Calculated properties

S on O's site next to S on O's site in monoclinic HfO2 (P21/c) (charge 0, on the O site with 3 Hf at 2.04 to 2.14 Å, atom: S with 5 Hf at 2.39 to 3.25 Å, 7 O at 2.72 to 3.02 Å and 1 S at 2.92 Å, part of the defect) was studied in r²SCAN, where its QTAIM atomic charge of S in the ground state equals -1.12 e.
self-trapped holes (a peroxide at charge +2) in amorphous In-Zn oxide (In:Zn = 5:1) (on atoms within a few Å of an O site at EV, originally with In neighbours at 2.16, 2.16, 2.25 and 2.49 Å, EF at EC, relative to the ideal film) was studied in DD-PBE0 (remark: a learned potential made the glass; not checked against measurements, and a related check on crystals missed; a single hole may be bound too weakly; one site in one model), where its formation energy in charge state +1 equals 1.63 eV.
the Ru monomer at an A step (square microfacet) on Ru(0001), with Mn at every third edge site was studied in transition-state theory on PBEsol (remark: the same calculation in r2SCAN+rVV10 missed its lab check on barriers; the added element's arrangement is assumed), where its periphery-diffusion hopping rate per path along the foot of the step at 25 °C equals 6.5e-12 s⁻¹, its periphery-diffusion hopping rate per path along the foot of the step at 100 °C equals 4.1e-07 s⁻¹, its periphery-diffusion hopping rate per path along the foot of the step at 250 °C equals 0.12 s⁻¹ and its periphery-diffusion hopping rate per path along the foot of the step at 400 °C equals 130 s⁻¹.
Within r2SCAN molecular dynamics, one impact of a neutral 5 eV F atom on unsupported monolayer h-BN (perpendicular impact aimed 0.71 Å off a top B and 0.73 Å off a top N, slab held at 0 K, depths counted downward from the highest host atom, negative above it) (remark: one trajectory, not a mean) is found to have a projectile nearest-neighbour distance after 1.2 fs of 3.04 angstrom, a projectile nearest-neighbour distance after 9.6 fs of 2.42 angstrom, a projectile nearest-neighbour distance after 17.8 fs of 1.80 angstrom, a projectile nearest-neighbour distance after 27.7 fs of 1.23 angstrom, a projectile nearest-neighbour distance after 33.8 fs of 1.36 angstrom and a projectile nearest-neighbour distance after 74.4 fs of 1.50 angstrom.